Simulation summary

TASK on r2SCAN geometries run on heavily doped ZnTe (F-43m) with 1.56% substitution of Zn by Li ([Li] = 2.8×10²⁰ cm⁻³), periodic array of neutral dopants, at the undoped r2SCAN+rVV10 lattice, no spin-orbit coupling (remark: not checked against measurements) finished: Fermi level below the valence band edge (undoped host with as many holes in jellium) = 0.104 eV
r²SCAN run on indium zinc oxide (amorphous, 1 In per 2 Zn), O atom (bonded to 2 In and 2 Zn; 3.06 Å from the defect) at an O vacancy (charge 0; the missing O was bonded to 2 In and 2 Zn; nearest metals Zn at 2.1 Å, Zn at 2.2 Å, In at 2.3 Å, In at 2.6 Å and Zn at 3.3 Å) (remark: such values missed their lab check; a learned potential made the glass) finished: quadrupole coupling C_Q of ¹⁷O = -1.67 MHz, field-gradient asymmetry η = 0.77
optB86b-vdW run on ZrSSe (S-Zr-Se upward) on ZrS2, AbC AcB stacked heterobilayer, sites lettered from the bottom, anions in capitals, strained to a common lattice (remark: not checked against measurements) finished: valence band maximum relative to the vacuum above = -5.900 eV, conduction band minimum relative to the vacuum above = -5.402 eV
HSE06 on r2SCAN geometries run on In-doped wurtzite CdS (P6₃mc) with 6.25% of the Cd sites replaced by In (1.2×10²¹ cm⁻³), periodic array of neutral dopants, at the undoped r2SCAN+rVV10 lattice, no spin-orbit coupling (remark: not checked against measurements) finished: spectral weight kept by the unfolded band (at the Fermi surface) = 69 %, share of the band on In (at the Fermi surface) = 24 %, share of the band on the replaced atom before doping (at the Fermi surface) = 2.9 %